Computed values

[RPBE] near-interface oxygen vacancy in a-Hf0.5Zr0.5O2/a-SiO2, 0.3 Å into the amorphous Hf0.5Zr0.5O2 from interface 1, total charge 0, reaction: the O vacancy + H2 → 2 H on its cations (remark: one path at one site in one model; the H2 is bound to the site; the reactants have a lower arrangement; not checked against measurements): ΔEIS vs. neutral site + H2(g) = 0.86 eV
[HSE06] non-defective Hf–O linkage near the a-HfO2/a-SiO2 heterointerface (model 2), 0.9 Å into the amorphous HfO2 from interface 1, total charge 0, reaction: among the atoms of Hf-O + H2, a step that breaks Hf-O and H-H and forms Hf-O, Hf-H, Hf-O and O-H (remark: one path at one site in one model; may include a change elsewhere in the stack; not checked against measurements): ΔEIS vs. neutral site + H2(g) = 1.26 eV
[HISS] an O vacancy near the interface of SiO2 on relaxed Si0.5Ge0.5(001), 0.1 Å into the Si0.5Ge0.5 from interface 1, total charge 0, reaction: Si-Si + H2 → Si-H + H-Si (remark: one path at one site in one model; the reactants have a lower arrangement; not checked against measurements): ΔEIS vs. neutral site + H2(g) = 0.75 eV
[HISS] an O vacancy near the interface of SiO2 on relaxed Si0.25Ge0.75(001), 5.4 Å into the amorphous SiO2 from interface 1, total charge 0, reaction: Si-Si + H2 → Si-H + H-Si (remark: one path at one site in one model; not checked against measurements): ΔEIS vs. neutral site + H2(g) = 0.17 eV, ETS relative to neutral site + H2(g) = 2.51 eV, EFS − E(site⁰) − E(H2, gas) = -1.07 eV